Formula & Symmetry & Case & Method & Remark & Result \\
\hline
Lu2Ni3Si5 & Ibam & r2SCAN structure, axes c < a < b & r²SCAN + Boltzmann transport with a constant mean free path & this method missed its lab check & ordinary weak-field Hall coefficient at 295 K (negative if electron-like) (field along a) 6.87 ×10⁻¹⁰ m³/C; ordinary weak-field Hall coefficient at 295 K (negative if electron-like) (field along b) 8.13 ×10⁻¹⁰ m³/C; ordinary weak-field Hall coefficient at 295 K (negative if electron-like) (field along c) 9.76 ×10⁻¹⁰ m³/C; ordinary weak-field Hall coefficient at 295 K (negative if electron-like) (averaged over directions) 8.25 ×10⁻¹⁰ m³/C \\
yttrium osmium boride Y3Os8B6 & Fmmm & crystal structure from r²SCAN, cell edges a, b, c in order of increasing length & PBEsol + Boltzmann transport with a constant relaxation time & the same calculation in r2SCAN missed its lab check on Hall coefficients for a constant mean free path & ordinary weak-field Hall coefficient at 295 K (negative if electron-like) (field along a) 4.27 ×10⁻¹⁰ m³/C; ordinary weak-field Hall coefficient at 295 K (negative if electron-like) (field along b) 6.73 ×10⁻¹⁰ m³/C; ordinary weak-field Hall coefficient at 295 K (negative if electron-like) (field along c) -1.99 ×10⁻¹⁰ m³/C; ordinary weak-field Hall coefficient at 295 K (negative if electron-like) (averaged over directions) 3.00 ×10⁻¹⁰ m³/C \\
C15 Os2La & - & r2SCAN-relaxed structure & PBEsol + Boltzmann transport with a constant mean free path & the same calculation in r2SCAN missed its lab check & ordinary weak-field Hall coefficient at 295 K (negative if electron-like) 2.64 ×10⁻¹⁰ m³/C \\
Sm-type Li & - & r2SCAN-relaxed structure & HSE06 + Boltzmann transport with a constant relaxation time & the same calculation in r2SCAN missed its lab check on Hall coefficients for a constant mean free path & ordinary weak-field Hall coefficient at 295 K (negative if electron-like) (field along a) -1.33 ×10⁻¹⁰ m³/C; ordinary weak-field Hall coefficient at 295 K (negative if electron-like) (field along c) -1.18 ×10⁻¹⁰ m³/C; ordinary weak-field Hall coefficient at 295 K (negative if electron-like) (averaged over directions) -1.28 ×10⁻¹⁰ m³/C \\
Li-Rh-Al compound LiRhAl2 & Fm-3m & - & PBEsol + Boltzmann transport with electron-phonon scattering & the same calculation in r2SCAN missed its lab check on Hall coefficients for a constant mean free path & ordinary weak-field Hall coefficient at 295 K (negative if electron-like) 0.660 ×10⁻¹⁰ m³/C; phonon-limited Hall mobility at 295 K 7.9 cm²/(V s) \\
Heusler SnCuRh2 & - & r2SCAN-relaxed structure & PBEsol + Boltzmann transport with a constant relaxation time & the same calculation in r2SCAN missed its lab check on Hall coefficients for a constant mean free path & ordinary weak-field Hall coefficient at 295 K (negative if electron-like) 3.21 ×10⁻¹⁰ m³/C \\
YAgSi & P-62m & r2SCAN structure & PBEsol + Boltzmann transport with a constant mean free path & the same calculation in r2SCAN missed its lab check; so anisotropic that a polycrystal's value can lie far from the mean & ordinary weak-field Hall coefficient at 295 K (negative if electron-like) (field along a) -31.0 ×10⁻¹⁰ m³/C; ordinary weak-field Hall coefficient at 295 K (negative if electron-like) (field along c) 56.0 ×10⁻¹⁰ m³/C; ordinary weak-field Hall coefficient at 295 K (negative if electron-like) (averaged over directions) -2.02 ×10⁻¹⁰ m³/C \\
titanium gold hydride Ti3AuH3 & Pm-3n & r2SCAN-relaxed structure & LAK + Boltzmann transport with a constant mean free path & the same calculation in r2SCAN missed its lab check & ordinary weak-field Hall coefficient at 295 K (negative if electron-like) 3.68 ×10⁻¹⁰ m³/C \\
Sr-Pd-Ga compound SrPdGa3 & Cmcm & r2SCAN-optimized geometry with lattice parameters c < a < b & LAK + Boltzmann transport with a constant relaxation time & the same calculation in r2SCAN missed its lab check on Hall coefficients for a constant mean free path; a component's sign depends on the scattering that is assumed & ordinary weak-field Hall coefficient at 295 K (negative if electron-like) (field along a) 2.01 ×10⁻¹⁰ m³/C; ordinary weak-field Hall coefficient at 295 K (negative if electron-like) (field along b) 0.497 ×10⁻¹⁰ m³/C; ordinary weak-field Hall coefficient at 295 K (negative if electron-like) (field along c) -2.27 ×10⁻¹⁰ m³/C; ordinary weak-field Hall coefficient at 295 K (negative if electron-like) (averaged over directions) 0.079 ×10⁻¹⁰ m³/C \\
calcium iridium silicide CaIrSi3 & I4mm & r2SCAN-relaxed structure & HSE06 + Boltzmann transport with a constant mean free path & the same calculation in r2SCAN missed its lab check & ordinary weak-field Hall coefficient at 295 K (negative if electron-like) (field along a) 3.65 ×10⁻¹⁰ m³/C; ordinary weak-field Hall coefficient at 295 K (negative if electron-like) (field along c) -0.112 ×10⁻¹⁰ m³/C; ordinary weak-field Hall coefficient at 295 K (negative if electron-like) (averaged over directions) 2.40 ×10⁻¹⁰ m³/C \\
Heusler InPd2Sc & Fm-3m & r2SCAN-relaxed structure & LAK + Boltzmann transport with a constant mean free path & the same calculation in r2SCAN missed its lab check; the lattice has imaginary phonons at 295 K in one or more functionals & ordinary weak-field Hall coefficient at 295 K (negative if electron-like) 0.990 ×10⁻¹⁰ m³/C \\
Pu2C3-type Y2C3 & - & r2SCAN-relaxed structure & HSE06 + Boltzmann transport with a constant mean free path & the same calculation in r2SCAN missed its lab check & ordinary weak-field Hall coefficient at 295 K (negative if electron-like) 24.4 ×10⁻¹⁰ m³/C \\